Computed values

With PBE+D3(BJ), we obtain for MoSnS₄ (space group No. 8) a formation energy per atom of -0.5 eV per atom. Calculations on ordered Sn₀.₆₂₅Ge₀.₃₇₅ (space group No. 8) (ordering with Cm symmetry, 75% of pairs unlike) with r²SCAN yield a formation energy per atom of 0.1 eV per atom. With GGA-PBE, we obtain for ordered GaAs₀.₂Sb₀.₈ (space group No. 82) (remark: doubtful: it includes the strain energy of another functional's geometry) a formation energy per atom of -0.2 eV per atom. Calculations on Sr2ZrTaO6 (space group P4/mmm) with r²SCAN yield a formation energy per atom of -3.4 eV per atom.